DFT results

| Crystal | Symmetry | Method | Atomic volume [Å³/atom] |
|---|---|---|---|
| Al2Te2Se | C2221 | r2SCAN+rVV10 | 29.5 |
| CoOs2Au3Al4 | P4/nmm | r2SCAN | 14.3 |
| AgHg2GaS4 | P42/n | r2SCAN | 29.0 |
| AlMn4Sb4 | I4/m, no. 87 | r2SCAN | 21.7 |